Computed values

Within RPA@PBEsol//r2SCAN+rVV10, H2O on the 0.5 ML threefold-O (2×1) precovered W(110) surface (molecular adsorption, coverage 0.88 nm⁻²) (remark: not checked against measurements) is found to have an adsorption energy (negative if bound) of -0.56 eV.

Within r2SCAN + a Boltzmann size-effect model, Mo3B2 (space group P4/mbm) ((110) top surface, current along [001], single crystal with fully diffuse surfaces) (remark: not checked against measurements; its bulk resistivity comes from a calculation that missed its lab check) is found to have a resistivity of a 5 nm wide square wire at 295 K of 51.0 uOhm cm, a resistivity of a 10 nm wide square wire at 295 K of 38.9 uOhm cm and a resistivity of a 20 nm wide square wire at 295 K of 32.9 uOhm cm.

Within r2SCAN-D4//ωB97X-D3(BJ), the gas-phase dissociation Zr(NMe2)(OH)2 → Zr(NMe2)(OH) + OH (remark: not checked against measurements; a ground state's spin is unsure) is found to have a bond strength (BDE, 0 K) of 5.66 eV.

Within HSE06 on r2SCAN geometries, β-Ga2O3 (C2/m) with Sb on 8.33% of the Ga sites (3.2×10²¹ cm⁻³) (periodic array of neutral dopants, site beside 6 O, at the undoped r2SCAN lattice, site symmetry m, no spin-orbit coupling) (remark: not checked against measurements; the conduction band edge is ill-defined) is found to have a dopant-induced shift of the lowest CBM sublevel of -2.151 eV, a spectral weight (split conduction band edge, lowest level) of 46 %, a shift of the second-lowest split CBM level upon doping of 0.919 eV and a spectral weight of the second-lowest sublevel of the split CBM of 51 %.

Within PBE0-D3(BJ)//ωB97X-D3(BJ), the gas-phase dissociation Al(nPr)Cl2 → AlCl2 + nPr (remark: not checked against measurements) is found to have a bond strength (BDE, 0 K) of 3.22 eV.

Within r2SCAN+rVV10 on rescaled rev-vdW-DF2 geometries, Si in place of one Mo atom in the top plane of the stepped Mo(321) surface (remark: the same calculation in rev-vdW-DF2 missed its lab check on pure metals) is found to have an energy to replace one molybdenum atom with silicon using the elemental solids as reservoirs of -2.08 eV and an energy change on moving the impurity to this site from an equivalent site 4.0 Å below the surface of -1.68 eV.

Within PBE0-D3(BJ) on r2SCAN+rVV10 geometries, one H2 molecule in bond-switch-generated a-SiO2 of normal density (at one supercell's bottleneck, ringed by 9 Si and 9 O atoms and centred 2.13 Å from the nearest atom of the empty host, with a closest H–O contact of 2.24 Å) (remark: the same calculation in r2SCAN+rVV10 missed its lab check on average over such films; the glass is a bond-switching model) is found to have a permeation activation energy EP (maximum along the most favorable pathway through the glass, measured from the free gas) of 0.38 eV and a diffusion activation energy ED (maximum along the most favourable pathway through the glass, measured from the most stable site) of 0.53 eV.

tetragonal (P42/nmc) HfO2:Nd with Nd at a cation-site fraction of 6.25% and compensating V_O at an O-site fraction of 1.56% (epitaxially strained to the (111) plane of the polar phase at 0% biaxial strain, in its own lowest-energy orientation, single Hf30Nd2O63 SQS) was studied in r2SCAN+rVV10 (remark: the tetragonal cell is distorted, and is tetragonal only on average), where its volumetric mass density equals 10.275 g/cc and its effective polar phonon wavenumber equals 231 1/cm.

tetragonal (P42/nmc) Hf0.5Zr0.5O2 with Al on 12.5% of the cation sites and W on 6.25% of the cation sites (stress-free, one quasi-random Hf13Zr13Al4W2O64 cell) was studied in r2SCAN (remark: not checked against measurements; the tetragonal cell is distorted, and is tetragonal only on average), where its ⟨ε∞⟩ equals 4.76.

Within rev-vdW-DF2 on r2SCAN+rVV10 geometries, the reaction Si-O + H2O → Si-OH + H-O of one molecule with one Si-O bond in fluorosilicate glass (SiOF) with 7% F (modelled as Si36F8O68) (at the bond with the lowest transition state found) (remark: barely checked against measurements; the glass is a bond-switching model; probably about 0.2 eV too low, to judge by coupled cluster on molecules) is found to have a ΔE‡ relative to the molecule's lowest minimum beside the bond of 0.69 eV.

Within r2SCAN, a Ga atom (bonded to 5 O; to 4 O without the defect; 2.10 Å from the defect) at an O vacancy (charge +2; the missing O was bonded to 1 In, 1 Ga and 1 Zn; nearest metals Ga at 2.1 Å, In at 2.5 Å, Zn at 2.5 Å, In at 3.3 Å and Ga at 3.4 Å) in amorphous InGaZnO4 of low density (4.75 g/cm³) (remark: not checked against measurements; a learned potential made the glass; without the cell's charged background, about 0.2 eV higher per unit of positive charge; with the core hole its sign may differ) is found to have a Ga 1s binding energy shift in the initial-state approximation, relative to the Ga mean in the pristine film of 0.23 eV and an initial-state Ga 1s core-level binding energy shift relative to the same atom in the defect-free structure of 0.47 eV.

The reaction O-H* + HfCpCl3 → O-HfCl3* + CpH (HfCpCl3 = trichloro(cyclopentadienyl)hafnium) on a-Al2O3 slab with 7.2 surface OH per nm² (cell footprint 1.11 nm²) was studied in HSE06-D3(BJ)//r2SCAN+rVV10 (remark: not checked against measurements; one patch of a glass that a learned potential made; other bonds change too; the slab has a lower form), where its adsorbed-product state energy with respect to the isolated reactants equals -1.18 eV, its overall reaction energy, separated reactants to separated products equals -0.71 eV and its reaction energy for desorption of the gaseous product equals 0.47 eV.